First-principles data

Q: What does r2SCAN+D3(BJ) give for PtNiSe₄ in No. 10?
A: The calculated density is 8.164 g cm⁻³, the mean nearest-neighbor separation is 2.425 Å, the length of lattice vector a is 5.034 Å, the length of lattice vector b is 3.644 Å, the length of lattice vector c is 6.317 Å and the lattice parameter β (conventional cell) is 90.04 °.

Q: What does DFT (PBEsol) give for NaGaO2 in R-3m?
A: The calculated density is 4.189 g cm⁻³, the mean nearest-neighbor separation is 2.042 Å, the length of lattice vector a is 3.027 Å and the average bond length from Na to its 2 closest atoms is 2.096 Å.
Experimentally, NaGaO2 (β-NaFeO2 type, Pna21) has a density of 3.91 g/cm³.

Q: What does r2SCAN meta-GGA give for HfAg₂Zn in No. 225?
A: The calculated density is 11.04 g cm⁻³, the mean nearest-neighbor separation is 2.821 Å, the length of lattice vector a is 6.516 Å and the mean distance d_avg of the 8 nearest atoms from the Ag site is 2.821 Å.

Task: estimate the r2SCAN meta-GGA result for Mo₂Rh₃Ag₃ in No. 38.
Answer: calculated density 11.12 g cm⁻³, mean nearest-neighbor separation 2.656 Å, length of lattice vector a 4.531 Å, length of lattice vector b 5.603 Å, length of lattice vector c 9.700 Å and mean distance d_avg of the 12 nearest atoms from the Rh site 2.789 Å

Task: estimate the HSE06 hybrid DFT result for Cd3ZnO4 in P-43m (+1% biaxial strain in the (110) plane).
Answer: calculated density 6.359 g cm⁻³, mean nearest-neighbor separation 2.076 Å, d_min(O–first shell) 2.002 Å, longest O bond length in the first coordination shell 2.201 Å and strain along the (110) plane normal -1.118 %

Task: estimate the HSE06 hybrid DFT result for LiRbTe in No. 216.
Answer: calculated density 3.061 g cm⁻³, mean nearest-neighbor separation 3.384 Å, length of lattice vector a 7.815 Å and mean distance d_avg of the 4 nearest atoms from the Li site 3.384 Å

Task: estimate the DFT (PBEsol) result for ZrIrCoAl in No. 216.
Answer: calculated density 10.41 g cm⁻³, mean nearest-neighbor separation 2.675 Å, length of lattice vector a 6.178 Å and mean distance d_avg of the 8 nearest atoms from the Co site 2.675 Å

Q: What does HSE06 hybrid DFT give for InAl₄NAs₄ in No. 44?
A: The calculated density is 4.349 g cm⁻³, the mean nearest-neighbor separation is 2.335 Å, the length of lattice vector a is 3.901 Å, the length of lattice vector b is 3.904 Å, the length of lattice vector c is 26.90 Å and the mean distance d_avg of the 4 nearest atoms from the N site is 2.075 Å.

Task: estimate the r2SCAN meta-GGA result for CdHgTe₂ in No. 160.
Answer: calculated density 6.668 g cm⁻³, mean nearest-neighbor separation 2.841 Å, length of lattice vector a 4.645 Å, length of lattice vector c 45.44 Å and mean distance d_avg of the 4 nearest atoms from the Hg site 2.845 Å

Task: estimate the r2SCAN meta-GGA result for BaSr₂Ga₃ in No. 2.
Answer: calculated density 4.023 g cm⁻³, mean nearest-neighbor separation 2.950 Å, length of lattice vector a 7.571 Å, length of lattice vector b 7.586 Å, length of lattice vector c 8.981 Å and average bond length from Ba to its 6 closest atoms 3.501 Å

Task: estimate the r2SCAN meta-GGA result for MgBe₂SeS₂ in No. 9.
Answer: calculated density 2.871 g cm⁻³, mean nearest-neighbor separation 2.180 Å, length of lattice vector a 6.335 Å, length of lattice vector b 11.23 Å, length of lattice vector c 6.356 Å and lattice parameter β (conventional cell) 108.4 °

Task: estimate the r2SCAN meta-GGA result for Ta2NbV3Mn6 in Cmmm.
Answer: calculated density 10.03 g cm⁻³, mean nearest-neighbor separation 2.538 Å, length of lattice vector a 4.178 Å, length of lattice vector b 12.56 Å, length of lattice vector c 5.915 Å and average bond length from Nb to its 14 closest atoms 2.758 Å

Q: What does DFT (PBEsol) give for CuSn in No. 10?
A: The calculated density is 8.058 g cm⁻³, the mean nearest-neighbor separation is 2.608 Å, the length of lattice vector a is 5.554 Å, the length of lattice vector b is 3.454 Å, the length of lattice vector c is 6.342 Å and the lattice parameter β (conventional cell) is 112.2 °.

Q: What does DFT (PBEsol) give for Fe₄Co₅ in No. 139?
A: The calculated density is 8.860 g cm⁻³, the mean nearest-neighbor separation is 2.435 Å, the length of lattice vector a is 7.445 Å, the length of lattice vector c is 3.504 Å and the mean distance d_avg of the 12 nearest atoms from the Co site is 2.467 Å.

Task: estimate the r2SCAN meta-GGA result for BaSr₃Bi₂In₂S₁₀ in No. 8.
Answer: calculated density 4.854 g cm⁻³, mean nearest-neighbor separation 2.672 Å, length of lattice vector a 18.10 Å, length of lattice vector b 4.092 Å, length of lattice vector c 12.64 Å and lattice parameter β (conventional cell) 90.58 °

Q: What does r2SCAN meta-GGA give for BaLaTeS in No. 12?
A: The calculated density is 5.450 g cm⁻³, the mean nearest-neighbor separation is 3.128 Å, the length of lattice vector a is 15.31 Å, the length of lattice vector b is 4.492 Å, the length of lattice vector c is 7.842 Å and the lattice parameter β (conventional cell) is 99.94 °.